Calculated properties

We ran HISS on interstitial O near the interface of amorphous HfO2 on monolayer WS2 (0.1 Å into the monolayer WS2 from interface 1, bonded to 1 S at charge 0, bonded to 1 H + 1 Hf at charge -2) (remark: one site in one model; the defect moves or rebonds away from this site; the same calculation in HSE06 missed its lab check) and found that its effective correlation energy U (charge -1) is -1.62 eV.

We ran TASK on Ge substituting for Hf near the a-HfO2/a-SiO2 interface (z = 0.1 Å into a-HfO2 (z = 0 at interface 2), bonding neighbors: 7 O) (remark: one site in one model; includes a wider rearrangement of the stack; not converged with the cell's size; the same calculation in HSE06 missed its lab check) and found that its effective correlation energy U (charge -1) is -0.88 eV.

When interstitial O near the SiO2/4H-SiC interfaces on both polar faces (2.2 Å into the 4H-SiC from interface 2, the C face, (000-1), of 4H-SiC against SiO2, bonded to 3 Si at charge +2, bonded to 1 C + 2 Si at charge -2) is calculated with r2SCAN (remark: one site in one model; includes a wider rearrangement of the stack; involves a charge that breaks a bond of the interface's own; the defect moves or rebonds away from this site; its depth differs with its charge; the same calculation in HSE06 missed its lab check), the effective correlation energy U (charge +1) is 0.93 eV and the effective correlation energy U (charge 0) is 0.97 eV.

When a vacancy on the Si site near the interface of HfO2/SiO2 on Si0.75Ge0.25(001) pseudomorphic to Si (1.6 Å toward the Si0.75Ge0.25 interior from interface 4, at the lower (001) face of Si0.75Ge0.25 against SiO2, 4 Si neighbour shell) is calculated with TASK (remark: one site in one model; the defect moves or rebonds away from this site; includes a wider rearrangement of the stack; not converged with the cell's size; the same calculation in HSE06 missed its lab check), the effective correlation energy U (charge +1) is -0.29 eV and the effective correlation energy U (charge 0) is 0.99 eV.

When an O vacancy near the interface of monoclinic-phase ZrO2(001) on an amorphous SiO2 layer (0.8 Å from interface 2 on the m-ZrO2 side, 2-fold Zr-coordinated site) is calculated with TASK (remark: one site in one model; the same calculation in HSE06 missed its lab check), the effective correlation energy U (charge +1) is 0.54 eV, the effective correlation energy U (charge 0) is 0.72 eV and the effective correlation energy U (charge -1) is 0.56 eV.

We ran HISS on an As vacancy near the interface of pseudomorphic Al0.25Ga0.75As on GaAs(001) (9.2 Å from interface 1 on the GaAs side, site with 4 Ga neighbors) (remark: one site in one model; the defect moves or rebonds away from this site; not converged with the cell's size; the same calculation in HSE06 missed its lab check) and found that its effective correlation energy U (charge -1) is 0.35 eV and its effective correlation energy U (charge -2) is -0.45 eV.

We ran TASK on O_i point defect near the interface of a-HfO2 on a-In2O3 (2.9 Å past interface 2 into the amorphous In2O3, for q = +1 bound to 1 Hf + 2 In, for q = -2 bound to 4 In) (remark: one site in one model; the defect moves or rebonds away from this site; not converged with the cell's size; its depth differs with its charge; the same calculation in HSE06 missed its lab check) and found that its effective correlation energy U (charge -1) is -1.09 eV.

When a Si vacancy near the interface of Al2O3 on 4H-SiC(0001) (0.8 Å into the 4H-SiC from interface 1, the Si face, (0001), of 4H-SiC against Al2O3, at a site bonded to 3 C + 1 O) is calculated with r2SCAN (remark: one site in one model; the defect moves or rebonds away from this site; includes a wider rearrangement of the stack; not converged with the cell's size; a broken-symmetry spin state; the same calculation in HSE06 missed its lab check), the effective correlation energy U (charge -2) is -0.93 eV.

When a near-interface H interstitial at SiO2 on GaN(1-100) (host a-SiO2, depth from interface 1: 4.6 Å, bonded neighbors: 1 O at q = +1, 1 Si at q = -1) is calculated with r2SCAN (remark: one site in one model; its depth differs with its charge; the same calculation in HSE06 missed its lab check), the effective correlation energy U (charge 0) is -1.78 eV.

When Ga substituting for Si near the a-SiO2/a-InGaZnO4 interface (z = 5.7 Å into a-SiO2 (z = 0 at interface 1), bonding neighbors: 4 O) is calculated with HSE06 (remark: one site in one model; involves a charge at which the stack's own anions bond to each other; this method missed its lab check), the effective correlation energy U (charge 0) is 0.67 eV.

When Zn on Si's site near the interface of pseudomorphic Si0.75Ge0.25 on Si(001) (d = 2.0 Å into Si from interface 1, 4 bonded Si neighbours) is calculated with HISS (remark: one site in one model; the same calculation in HSE06 missed its lab check), the effective correlation energy U (charge -1) is 0.49 eV.

When a near-interface H interstitial at Al2SiO5 on GaN(0001) (defect 3.9 Å deep in GaN from interface 1, gallium face (0001) in contact with Al2SiO5, attached to 1 N when its charge is +1 and 3 Ga when it is -1) is calculated with HSE06 (remark: one site in one model; the H stays a proton, with its electrons on the stack's own atoms; its depth differs with its charge; this method missed its lab check), the effective correlation energy U (charge 0) is -1.37 eV.